Cs2MoOI5 in I4mm | r²SCAN (remark: not the ground state) | formation energy per atom -1.37 eV atom⁻¹
hexagonal CaPd₃Au₂ in P6/mmm, No. 191 | WC (remark: doubtful: it includes the strain energy of another functional's geometry) | formation energy per atom -0.43 eV atom⁻¹
Hf4CB3 in Pm-3m | MS0 | formation energy per atom -0.48 eV atom⁻¹
monoclinic Pb₆S₂TeSe₃ in Cm, No. 8 | r2SCAN+rVV10 (remark: doubtful: it includes the strain energy of another functional's geometry) | formation energy per atom -0.67 eV atom⁻¹
rhombohedral ZnIn₄P₄S in R3m, No. 160 | vdW-DF2 | formation energy per atom -0.35 eV atom⁻¹
hexagonal RbAcSe₂ in P6₃/mmc, No. 194 | SevenNet-0 (machine-learned potential) | formation energy per atom -1.83 eV atom⁻¹
rhombohedral Ti₃Bi₂ in R-3m, No. 166 | HSE | formation energy per atom -0.23 eV atom⁻¹
rhombohedral CuAl₄Si in R-3m, No. 166 | revTPSS (remark: doubtful: it includes the strain energy of another functional's geometry) | formation energy per atom 0.01 eV atom⁻¹